{"compound": "bare W(110)", "system": "reaction CHO2* + H2 → HCOOH + H* at a full inhibitor layer of HCOOH (bound by HCOOH → CHO2* + ½ H2; 7.4 per nm²), 1.48 nm² cell", "method": "rev-vdW-DF2//r²SCAN+rVV10", "remark": "r2SCAN+rVV10 missed its lab check on layers' densities and losses; a higher saddle may lie on the way", "E_a from the adsorbed state [eV]": 0.96, "apparent barrier (transition state vs. separated reactants) [eV]": 0.87}
{"compound": "bare TiN(100) surface", "system": "reaction Mo(cht)(CO)3 → Mo(cht)(CO)2* + CO* (Mo(cht)(CO)3 = tricarbonyl(cycloheptatriene)molybdenum) at a full inhibitor layer of pyridine (bound by pyridine → C5H4N* + ½ H2; 4.5 per nm²), 1.78 nm² cell", "method": "rev-vdW-DF2//r²SCAN+rVV10", "remark": "not checked against measurements; from a constrained structure, not a true saddle; its electronic state is in doubt", "E_a from the adsorbed state [eV]": 7.06}
{"compound": "amorphous HfO2 with 6.7 OH per nm² on which Mo(cht)(CO)3 has adsorbed as Mo(cht)(CO)2* with release of CO", "system": "reaction Mo(cht)(CO)2* + H2 → Mo(cht)(CO)(H2)* + CO (with further changes of bonds), 1.19 nm² cell", "method": "rev-vdW-DF2//r²SCAN+rVV10", "remark": "not checked against measurements; a higher saddle may lie on the way; a lower path may exist; one patch of a glass that a learned potential made; the precursor's own reaction is doubtful; the reference surface relaxed to a lower form; the surface rearranged as it relaxed", "E_a from the adsorbed state [eV]": 2.65, "apparent barrier (transition state vs. separated reactants) [eV]": 2.55}
{"compound": "α-cristobalite SiO2(101) with 4.9 NH2 per nm²", "system": "reaction N-H* + RuCp2 → N-Ru(C5H5)* + CpH (RuCp2 = bis(cyclopentadienyl)ruthenium), 1.63 nm² cell", "method": "optB88-vdW//r²SCAN+rVV10", "remark": "r2SCAN+rVV10 missed its lab check on barriers; a higher saddle may lie on the way; the slab has a lower form; the surface is metastable, as it has a lower form", "E_a from the adsorbed state [eV]": 2.40, "apparent barrier (transition state vs. separated reactants) [eV]": 1.47}
{"compound": "β-Si3N4(0001) with 6.0 OH and 6.0 NH per nm², carrying the product of O-H* + Mo(PhEt)2 → O-Mo(PhEt)(PhEt·H)*", "system": "reaction Mo(PhEt)(PhEt·H)* + H2 → Mo(PhEt·H)(H2)* + PhEt (with the co-reactant's H-H bond parted), 1.50 nm² cell", "method": "r²SCAN+rVV10", "remark": "not checked against measurements; a lower path may exist; from a constrained structure, not a true saddle; the products lie above the transition state; the reference surface relaxed to a lower form; the slab has a lower form; the surface rearranged as it relaxed", "E_a from the adsorbed state [eV]": 1.18, "apparent barrier (transition state vs. separated reactants) [eV]": 1.11}